Computed values

crystal & space group & case & functional & remark & result \\
\hline
adsorbate-free Au(111) surface & - & ordered monolayer of the amine C4H11N (R-NH2 → RNH2*, R = butyl), 3.92 molecules per nm², 2 per cell & r2SCAN+rVV10 on rev-vdW-DF2 geometries & not checked against measurements; without the herringbone reconstruction; not every molecule is bonded to the surface & reaction energy per molecule (from the uncoated surface and the gas, negative if favourable) -1.00 eV \\
α-As2Te3 & C2/m & Ba on As's site, on the 4i site with 3 Te neighbours at a mean 2.67 Å, with the pure elements as reservoirs & HSE06 hybrid DFT & a lower state may be missing; not checked against measurements & formation energy with Fermi level in mid gap -2.99 eV; most stable charge with Fermi level in mid gap -1 e; formation energy with Fermi level at valence band top (charge -1) -2.63 eV \\
zinc-blende GaP & F-43m & vacancy of Ga next to interstitial H, charge -1, spin 1/2, about Cs symmetry, nucleus: Ga with 4 P at 2.34 to 2.39 Å, 5.83 Å from the atom with the most spin, mean of 2 alike & HSE06 hybrid DFT & the isotropic part lacks core polarization & isotropic ⁶⁹Ga hyperfine coupling a 32.0 MHz; axial ⁶⁹Ga hyperfine coupling b (A∥ = a + 2b) 4.32 MHz \\
AlN(10-10), with one OH on each top Al and one H on each top N & - & gain peak (mostly the O-H stretch of OH bonded to Al) in the infrared difference spectrum (after less before, reacting groups only, field normal to the surface, 20 cm-1 line width) of the step O-H* + MoO2Cl2 → O-MoO2Cl* + HCl, 0.9 nm² cell & r2SCAN+rVV10 & the product may have lower forms & harmonic wavenumber 3829 cm-1 \\
CH₃NNH(a) → CH₃NN(a) + H(a) on the Pt(111) facet & - & - & r2SCAN+rVV10//rev-vdW-DF2 & not checked against measurements & reaction energy (each species adsorbed separately) -0.36 eV \\
polar orthorhombic ZrO₂ (space group Pca2_1) with 6.25% of the cations replaced by La and 3.12% of the anions replaced by H & - & stress-free, one quasi-random Zr30La2O62H2 cell, uniform polarization reversal with oxygen crossing the cation planes, through Pbcm & DFT (PBEsol) & not checked against measurements & switching barrier 128.4 meV per formula unit; energy of the reversed state relative to the start, with the dopants left in place -0.1 meV per formula unit; spontaneous polarization (half the charge switched along c) 65.4 μC/cm² \\
ordered Hf₀.₅Zr₀.₅O₂ & Pc, No. 7 & gallium-on-hafnium substitution paired with a tungsten-on-hafnium substitution, polar orthorhombic phase, Hf and Zr in alternate (001) planes, charge -2, spin 3/2, about C1 symmetry, nucleus: W with 6 O at 2.05 to 2.20 Å, part of the defect and with the most spin & PBEsol on HSE06 geometries & transition-metal guests' couplings missed their lab check; much of the isotropic part may be the PAW potential's error; the PAW potential made test molecules' isotropic parts too large; the orbital term is left out, and may be large; the isotropic part lacks core polarization & isotropic ¹⁸³W hyperfine coupling a -73.5 MHz \\
amorphous HfO2 with 6.7 F per nm² & - & B atom (bonded to 3 Cl, and to O of the surface) of intact adsorbed BCl3, coverage 0.84 per nm² & r2SCAN+rVV10 & one small patch, and a learned potential made the glass; the surface is metastable, as it has a lower form & shortest bond length B-Cl 1.79 Å; longest bond length B-Cl 1.97 Å; bond length B-O (to the surface) 1.45 Å; height above the adsorbate-free surface's top heavy atom -1.5 Å \\
galena (lead sulphide) & - & interstitial lithium & HSE06 hybrid DFT & a lower state may be missing; this method missed its lab check & highest stable charge 1 e; lowest stable charge 0.00 e \\
•Si≡C3 defect near the SiO₂/4H-SiC(112̄0) interface & - & 0.8 Å into the 4H-SiC from interface 1, total charge +1, reaction: Si-H + H in a bond of the channel → bare Si + H2 & HSE06 hybrid DFT & one path at one site in one model; the bonds that change differ from those named; the H2 is bound to the site; may include a change elsewhere in the stack; this method missed its lab check & forward barrier 1.07 eV; reverse barrier 0.84 eV; reaction energy (final less initial state) 0.23 eV \\
the aqueous cleavage of the Ga-As bond of Ga(OH)2(H2O)-AsH2 (a cluster model of GaAs) by OH⁻ & - & no further explicit waters, etchant at 1 mol/L, hydrolysis & PBE0-D3(BJ)/SMD//B3LYP-D4 & this method missed its lab check; the change with temperature is unreliable; the metal has fewer neighbors than in many solids, so may react far more easily than its film; the metal may hold too few waters; with so few waters the barrier may be far off; ωB97M-V's barriers on metals are below measured ones & log10 of the Eyring rate per bond in s⁻¹ (80 °C, 1 mol/L of etchant) -1.9 \\
gas-phase dissociative ionization e⁻ + Pt(CO)3(NMe3) → Pt(CO)2(NMe3)⁺ + CO + 2 e⁻ & - & - & B2GP-PLYP-D3(BJ)//ωB97X-D3(BJ) & not checked against measurements & thermochemical threshold energy at 0 K 8.07 eV \\